Calculated properties

With DD-r²SCAN, we obtain for a germanium-for-nitrogen substitution in AlN (aluminum nitride) (spin magnetic moments of 3 and 2 μB in charge states +2 and +1, respectively) (remark: such values missed their lab check) a Franck–Condon energy E_FC in final charge state +2, from the ground-state geometry of initial charge state +1 of 0.76 eV, a HR factor, q = +2, starting at the q = +1 geometry of 16, an effective phonon energy at charge +2, +2/+1 configuration coordinate of 39 meV, a Franck–Condon energy E_FC in final charge state +1, from the ground-state geometry of initial charge state +2 of 0.80 eV, a HR factor, q = +1, starting at the q = +2 geometry of 17 and an effective phonon energy at charge +1, +2/+1 configuration coordinate of 40 meV.
Calculations on an O atom (bonded to 1 In, 1 Ga and 1 Zn at 1.80 to 2.09 Å) in low-density amorphous structure of InGaZnO4 at 5.24 grams per cubic centimetre (quenched structure 6, no defects) with DFT-r2SCAN (remark: such values missed their lab check; a learned potential made the glass; the sign means little, as η is near 1) yield a ¹⁷O quadrupolar coupling constant C_Q of 4.62 MHz and an electric-field-gradient (EFG) asymmetry η of 0.94.